We ran r2SCAN meta-GGA on Y2Mn3Ga (10-17) in R-3m and found that its E_vac − E_F is 3.39 eV. When RbEuS2 (01-18) in R-3m is calculated with r2SCAN meta-GGA, the E_vac − E_F is 3.77 eV. We ran r2SCAN meta-GGA on Nb4As3 (112) in Cmcm and found that its E_vac − E_F is 4.23 eV. When V2MoIn (110) in Fm-3m is calculated with r2SCAN meta-GGA, the E_vac − E_F is 4.40 eV.